Computed values

rev-vdW-DF2 run on amorphous SiO2 with 4.1 OH per nm², band of the bend of OH bonded to Si (mixed with the Si-O stretch of OH bonded to Si; motion of the slab's own bonds; one mode per cell) at the reacting site before the step O-H* + SiMe3(OEt) → O-SiMe3* + EtOH, 1.5 nm² cell (remark: such values missed their lab check in r2SCAN+rVV10; one small patch, and a learned potential made the glass; less sure, as it couples to atoms that were held) finished: harmonic wavenumber = 850 cm^-1
rev-vdW-DF2 run on uncovered (0001) face of ruthenium, band of the rock of CH3 bonded to Ru and Si (mixed with the rock of CH3 bonded to Si; the highest in wavenumber of 3 such; one mode per cell) at the reacting site before the step Cl* + SiMe3* → SiMe3Cl (earlier: SiMe3Cl dissociates at its bond to Cl), lateral cell size 1.0 nm² (remark: such values missed their lab check in r2SCAN+rVV10) finished: harmonic wavenumber = 808 cm^-1
ωB97X-D3(BJ) run on gaseous CrH2⁺, sextet, rearranged, cation of: chromium dihydride finished: mode 1 harmonic frequency (3 modes sorted low to high) = 580 cm^-1, mode 2 harmonic frequency (3 modes sorted low to high) = 861 cm^-1, mode 3 harmonic frequency (3 modes sorted low to high) = 4103 cm^-1
HSE06 at r2SCAN's lattice run on zircon-type hafnium silicate, Hf vacancy defect paired with a H interstitial, charge -1, C1 symmetry, local vibrational mode: the 3rd highest of 3 found about its light atoms, in a phonon gap (remark: its lab check passed, but had no case like this; further local modes may be missing; may lie within the host's longitudinal optical band) finished: harmonic wavenumber = 730 cm^-1